Task: estimate the r²SCAN+rVV10 result for WTeO5 in Cc, #9.
Answer: mass per unit volume 6.78 g/cm³, decomposition energy (negative if stable) 48 meV/atom and cohesion energy 5.36 eV/atom

Task: estimate the PBEsol, harmonic result for CuSiP2 in I-42d, #122.
Answer: minimum PBEsol ω_opt at Γ (< 0 if imaginary) 97 cm^-1, PBEsol wavenumber of the highest mode at q = 0 with no LO-TO correction 459 cm^-1, lowest phonon frequency at cell-doubling q-points (PBEsol, negative if imaginary) 44 cm^-1, maximum phonon frequency (PBEsol) 459 cm^-1, mean vibrational frequency calculated with the PBEsol functional 268 cm^-1 and upper bound over lower bound of the lowest phononic bandgap from DFT-PBEsol (taken as 1 without a gap) 1.12

Q: What does HSE06+D3 give for NaSH in R3m?
A: The calculated bandgap energy is 4.56 eV.

Task: estimate the HSE result for NaScTi2O6 in R3.
Answer: total magnetic moment per atom 0.00 μ_B/atom

Task: estimate the r²SCAN result for Na3Ge3AsP2 in R3m, #160.
Answer: m*_DOS,e 0.955 mₑ, minimum directional electron effective mass 0.237 mₑ, heaviest principal electron mass 0.447 mₑ, interband spacing to the next-higher band at the electron band edge 0.74 eV, DOS effective mass md* for holes 3.536 mₑ and effective hole mass mh* along the direction of smallest mass 0.18 mₑ

Task: estimate the optB88-vdW result for ordered Cs0.5Na0.5SnP in P-3m1, #164.
Answer: volume 29.6 A^3/atom

Q: What does HSE give for Pb2CuIn3S7 in Cm?
A: The calculated bandgap energy is 1.35 eV.

Q: What does Boltzmann equation in PET-MAD, on a structure that the potential relaxed and DFT didn't give for Na2PSe3 in C2/m, #12 (temperature: 300)?
A: The MLIP-BTE ⟨κ_lat⟩ at room temperature is 0.80 W/(m·K), the lattice thermal conductivity along the most conductive direction at room temperature from the Boltzmann transport equation with a machine-learned potential is 0.98 W/(m·K), the κL along the lowest-κ direction at room temperature (MLIP, BTE) is 0.58 W/(m·K), the κph anisotropy ratio (max/min, 300 K, MLFF + BTE) is 1.69, the isotopically pure mean κL at room temperature (MLIP, BTE) is 0.80 W/(m·K) and the MLIP-predicted mean relative line width of the phonon modes at room temperature from the Peierls-Boltzmann equation is 4.5 %.

Q: What does r²SCAN give for LiBeSb in F-43m?
A: The highest hole effective mass in any crystal direction is 0.24 mₑ, the energy separation between the highest and second-highest valence bands at the VBM k-point is 0.00 eV, the minimum energy separation to the next conduction band for states near the CBM is 0.21 eV and the smallest energy separation to the next band among states near the valence band maximum is 0.00 eV.

Task: estimate the PBEsol, quasi-harmonic to first order result for Bi2PbNa in P4/mmm, #123.
Answer: PBEsol coefficient of linear thermal expansion (CLTE) at room temperature, averaged over the three axes 27.6 10⁻⁶/K and PBEsol Grüneisen parameter γ at room temperature 2.44

Task: estimate the r²SCAN+rVV10 result for KLi2TaS4 in I-42m.
Answer: formation energy -1.39 eV/atom

Task: estimate the optB88-vdW result for Bi2HgPo2Te2 in R-3m, #166.
Answer: volume 34.5 A^3/atom

Q: What does HSE give for NaLuW2O8 in I-4?
A: The calculated direct band gap is 5.26 eV.

Q: What does r²SCAN, of the electrons alone, at long wavelengths give for Tl3NaCl4 in Pm-3m, #221?
A: The refractive index is 1.936 and the linear birefringence is 0.000.

Q: What does r²SCAN, of the electrons alone, at long wavelengths give for Pb2Na2O3 in I213, #199?
A: The refractive index is 2.404 and the linear birefringence is 0.000.

Task: estimate the Boltzmann equation in PET-MAD, on a structure that the potential relaxed and DFT didn't result for Tl2Cu2Sn3Se8 in C2/m (temperature: 300).
Answer: fractional contribution of the wave-like channel to κph at room temperature from the BTE using a machine-learning potential (MLP) 20 %, proportion of heat-carrying phonon scattering due to 4-phonon interactions at room temperature (Peierls-Boltzmann equation, machine-learning force field) 12 % and thermal-conductivity-weighted median phonon mean free path at room temperature from the BTE with a machine-learning interatomic potential 7.4 nm

Task: estimate the r²SCAN result for PdV2 in Fmmm, #69.
Answer: formation energy -0.16 eV/atom

Q: What does r²SCAN+rVV10 give for Ag3Cs2Br7 in Pm, #6?
A: The volume is 32.4 A^3/atom.

Q: What does HSE give for monoclinic BiBaO3 in C2/m, #12?
A: The calculated direct band gap is 1.77 eV.

Task: estimate the r²SCAN, of the electrons alone, at long wavelengths result for Ga2MgTe4 in I-42m, #121.
Answer: linear birefringence 0.111 and refractive index 2.837

Task: estimate the r²SCAN+rVV10 result for Ba3GeO in Pnma (temperature: 300).
Answer: LTC in the direction of easiest heat flow at room temperature from the phonon Boltzmann equation at the r2SCAN level 1.22 W/(m·K), minimum principal component of κph(300 K) from the BTE at the r²SCAN level 1.12 W/(m·K), κL,max/κL,min at room temperature (r2SCAN, BTE) 1.08, average lattice thermal conductivity κL at room temperature without isotope scattering (Boltzmann transport equation, r2SCAN) 1.17 W/(m·K), r2SCAN+vdW average phonon linewidth-to-frequency ratio at room temperature 5.3 % and off-diagonal share of the phonon thermal conductivity at room temperature (r2SCAN including dispersion interactions) 20 %

Q: What does r²SCAN give for CsCl-type NaCl?
A: The calculated direct band gap is 5.42 eV.
In experiments on NaCl (rock-salt, Fm-3m), the band gap is 8.5 eV (approximate).

Q: What does r²SCAN+D4 give for As2Te3O11 in P-1?
A: The formation energy is -1.19 eV/atom.

Task: estimate the PBE+U result for Mn2MgF6 in R3, #146.
Answer: volume 14.3 A^3/atom

Task: estimate the r²SCAN result for BaB3C3 in P-62m.
Answer: calculated bandgap energy 0.00 eV

Task: estimate the r²SCAN+rVV10 result for GaB2N2 in P-3m1, #164.
Answer: volume 10.8 A^3/atom

Q: What does HSE06 with spin-orbit coupling give for TiZnCu2Te4 in Pmn21, #31?
A: The offset of the lowest direct bandgap above the fundamental bandgap (HSE06 hybrid functional with spin–orbit interaction) is 0.00 eV and the decrease in the HSE06 bandgap on including SOC is 0.02 eV.

Q: What does r²SCAN give for IrCuBe2 in Fm-3m?
A: The current spin polarization (I_maj − I_min)/(I_maj + I_min) is 0.0 %, the lowest plasma frequency ωp along any direction is 7.72 eV, the ħω_p (largest principal component) is 7.72 eV, the ρλ product is 8.0 10⁻¹⁶ Ω m², the ρλ figure of merit along the optimum axis is 8.0 10⁻¹⁶ Ω m² and the ρλ figure of merit along the least favorable axis is 8.0 10⁻¹⁶ Ω m².

Task: estimate the r²SCAN result for LaTaN2Se in P4mm.
Answer: total magnetic moment per atom 0.00 μ_B/atom

Q: What does r²SCAN give for KAuS in Pmma?
A: The formation energy is -0.84 eV/atom.

Task: estimate the r²SCAN+rVV10 result for ferroelectric RbH2PO4.
Answer: formation energy -1.99 eV/atom
Experiment gives RbH2PO4 (I-42d) a formation enthalpy of -1562.9 kJ/mol (298 K).

Task: estimate the r²SCAN+rVV10, for one domain at 0 K result for MgNaCl3 in R3c, #161.
Answer: unsigned longitudinal piezoelectric modulus d in the c direction 7.1 pC/N